{"compound": "CuGaSiO4", "space_group": "Cc, monoclinic", "method": "DFT-PBE", "volume [Å3/atom]": 11.8}
{"compound": "Bi2RuAlO6", "space_group": "Fm-3m, cubic", "method": "DFT-PBE", "remark": "doubtful", "maximum site-projected spin moment [μ_B]": 0.469}
{"compound": "ordered Sn0.5Ge0.25Si0.25", "space_group": "P-4m2, tetragonal", "method": "DFT (LDA)", "computed minimum vertical band gap [eV]": 0.328}
{"compound": "RhCoAl4", "space_group": "P4/mmm, tetragonal", "method": "DFT (LDA)", "computed E_gap [eV]": 0.00}
{"compound": "HfZrTiN3", "space_group": "C2/m, monoclinic", "system": "+1% biaxial strain in the (001) plane", "method": "DFT-PBE", "computed E_gap [eV]": 0.00}
{"compound": "K2HgTiTe4", "space_group": "I-42m, tetragonal", "method": "DFT-PBE", "remark": "without LO-TO splitting", "top zone-centre optical mode [cm⁻¹]": 254}
{"compound": "AlB5P6", "space_group": "P-6m2, hexagonal", "method": "PBE+D3(BJ)", "ρ_calc [g/cm^3]": 2.175, "avg. NN distance rNN [Å]": 1.938, "cell parameter a [Å]": 3.356, "⟨d⟩ from the P site to its 3 NNs [Å]": 1.938}
{"compound": "NaGaF4", "space_group": "R-3m, rhombohedral", "method": "DFT-r2SCAN", "computed minimum vertical band gap [eV]": 5.786}